Calculated properties

Q: What does r²SCAN give for a H–Al defect pair (H(i)–Al(Ge)) in rutile GeO2 (No. 136) (charge 0, C1 symmetry, atom: the defect's Al, with 6 O as neighbours)?
A: The largest principal self-force constant with all other atoms frozen is 27.6 eV/Å², the intermediate principal value of the onsite force-constant tensor Φ_ii (all other atoms clamped) is 18.4 eV/Å² and the minimum principal value of the onsite force-constant tensor Φ_ii (all other atoms clamped) is 15.7 eV/Å².

Q: What does r²SCAN give for a C–C defect pair (CAl–CAl) in alpha-Al2O3 (No. 167) (charge -2, Ci symmetry, atom: the other of the defect's two C, with 1 C and 2 O as neighbours)?
A: The largest principal self-force constant with all other atoms frozen is 99.7 eV/Å², the intermediate principal value of the onsite force-constant tensor Φ_ii (all other atoms clamped) is 56.8 eV/Å² and the minimum principal value of the onsite force-constant tensor Φ_ii (all other atoms clamped) is 12.0 eV/Å².

Task: estimate the r²SCAN result for a H–P defect pair (H(i)–P(Si)) in 3C-CSi (3C polytype, charge 0, C3v symmetry, atom: the defect's P, with 1 H and 4 C as neighbours) (remark: the defect has a further local mode, which wasn't calculated).
Answer: largest principal self-force constant with all other atoms frozen 31.4 eV/Å², intermediate principal value of the onsite force-constant tensor Φ_ii (all other atoms clamped) 31.2 eV/Å² and minimum principal value of the onsite force-constant tensor Φ_ii (all other atoms clamped) 17.4 eV/Å²

Task: estimate the r²SCAN result for interstitial H next to interstitial H in α-SnO (P4/nmm) (charge 0, C4v symmetry, atom: the other of the defect's two H, with 1 H as neighbours).
Answer: largest principal self-force constant with all other atoms frozen 33.6 eV/Å², intermediate principal value of the onsite force-constant tensor Φ_ii (all other atoms clamped) 0.78 eV/Å², minimum principal value of the onsite force-constant tensor Φ_ii (all other atoms clamped) 0.70 eV/Å² and ΔZPE (H − D, harmonic approximation) 60 meV

Q: What does r²SCAN give for Ga on Zr's site next to N on O's site in monoclinic ZrO2 (P21/c) (charge +4, at a 3-fold site of O, C1 symmetry, atom: the defect's N, with 2 O and 1 Ga as neighbours) (remark: the structure may be metastable in r2SCAN)?
A: The largest principal self-force constant with all other atoms frozen is 68.2 eV/Å², the intermediate principal value of the onsite force-constant tensor Φ_ii (all other atoms clamped) is 59.3 eV/Å² and the minimum principal value of the onsite force-constant tensor Φ_ii (all other atoms clamped) is 8.13 eV/Å².

Q: What does r²SCAN give for a N–C defect pair (NO–CO) in HfO4Zr (No. 7) (polar orthorhombic phase, Hf and Zr in alternate (001) planes, charge +3, at a 4-fold site of O and a 3-fold site of O, C1 symmetry, atom: the defect's N, with 1 C, 2 Hf, 2 Zr and 4 O as neighbours) (remark: the structure may be metastable in r2SCAN)?
A: The largest principal self-force constant with all other atoms frozen is 52.4 eV/Å², the intermediate principal value of the onsite force-constant tensor Φ_ii (all other atoms clamped) is 20.5 eV/Å² and the minimum principal value of the onsite force-constant tensor Φ_ii (all other atoms clamped) is 8.30 eV/Å².

Q: What does r²SCAN give for C on N's site next to S on N's site in wurtzite AlN (P63mc) (charge 0, Cs symmetry, atom: the defect's C, with 4 Al as neighbours)?
A: The largest principal self-force constant with all other atoms frozen is 27.1 eV/Å², the intermediate principal value of the onsite force-constant tensor Φ_ii (all other atoms clamped) is 26.8 eV/Å² and the minimum principal value of the onsite force-constant tensor Φ_ii (all other atoms clamped) is 22.8 eV/Å².

Q: What does r²SCAN give for a Mg–Ge defect pair (MgSi–GeSi) in β-N4Si3 (No. 176) (charge -1, Cs symmetry, atom: the defect's Mg, with 4 N as neighbours)?
A: The largest principal self-force constant with all other atoms frozen is 23.7 eV/Å², the intermediate principal value of the onsite force-constant tensor Φ_ii (all other atoms clamped) is 19.7 eV/Å² and the minimum principal value of the onsite force-constant tensor Φ_ii (all other atoms clamped) is 12.7 eV/Å².

Q: What does r²SCAN give for B on Ga's site next to In on Ga's site in wurtzite GaN (P63mc) (charge +1, C1 symmetry, atom: the defect's B, with 3 N as neighbours)?
A: The largest principal self-force constant with all other atoms frozen is 28.5 eV/Å², the intermediate principal value of the onsite force-constant tensor Φ_ii (all other atoms clamped) is 24.7 eV/Å² and the minimum principal value of the onsite force-constant tensor Φ_ii (all other atoms clamped) is 14.7 eV/Å².

Q: What does r²SCAN give for a Si–Ge defect pair (SiLa–GeLa) in A-La2O3 (charge 0, C1 but nearly Cs symmetry, atom: the defect's Si, with 4 O as neighbours)?
A: The largest principal self-force constant with all other atoms frozen is 44.7 eV/Å², the intermediate principal value of the onsite force-constant tensor Φ_ii (all other atoms clamped) is 39.5 eV/Å² and the minimum principal value of the onsite force-constant tensor Φ_ii (all other atoms clamped) is 34.8 eV/Å².

Q: What does r²SCAN give for C on O's site next to Mg on Hf's site in HfO2 (Pca21) (charge +4, at a 4-fold site of O, C1 symmetry, atom: the defect's C, with 3 O, 1 Mg and 1 Hf as neighbours)?
A: The largest principal self-force constant with all other atoms frozen is 72.5 eV/Å², the intermediate principal value of the onsite force-constant tensor Φ_ii (all other atoms clamped) is 62.9 eV/Å² and the minimum principal value of the onsite force-constant tensor Φ_ii (all other atoms clamped) is 26.4 eV/Å².